## bixbyite In2O3 (Ia-3), Ga on In's site next to Si on In's site, charge +1, on the In site with 6 O at 2.13 to 2.23 Å, atom: O with 1 Si at 1.69 Å and 3 In at 2.37 to 2.50 Å, 1.7 Å from the defect
PBEsol ΔSCF on r²SCAN geometries results
remark: such values missed their lab check
ΔBE(O 1s) vs. defect-free bulk: 0.70 eV

## Mo(110), with half a layer of O in threefold hollows (2×1), Hf atom (in C12H27HfO3; bonded to 3 O, and to 2 O of the surface) of reacted Hf(OtBu)4 (split into C12H27HfO3 (on O) and C4H9O (on Mo)), coverage 0.55 per nm²
r²SCAN ΔSCF on r²SCAN+rVV10 geometries results
remark: its lab check passed, but had no case like this; its calibration, in a metal, may not carry over; other products may be lower; less sure for a transition metal in a compound
Hf 4f7/2 binding energy (referenced to the Fermi level, calibrated to one measured line): 15.95 eV